First-principles data

We ran r2SCAN ΔSCF on r2SCAN+rVV10 geometries on a surface Mo atom (bonded to 10 Mo, and to C and Al of the adsorbate; 0.2 Å above the adsorbate-free surface's top heavy atom) beside the adsorbed product of the step AlMe3 → AlMe2* + Me* on clean Mo(110) (adsorbed at a surface density of 0.89 × 10¹⁴ per cm²) (remark: its lab check passed, but had no case like this; the product may have lower forms) and found that its binding energy E_b of the molybdenum 3d5/2 level with respect to the Fermi energy after calibration to one experimental line is 227.95 eV, its Mo 3d5/2 chemical shift referenced to the substrate's own Mo 3d5/2 line is 0.05 eV, its Mo 3d5/2 core-level shift excluding final-state screening, relative to the same line of the substrate is 0.19 eV and its final-state contribution to the Mo 3d5/2 core-level shift relative to the substrate peak is -0.14 eV.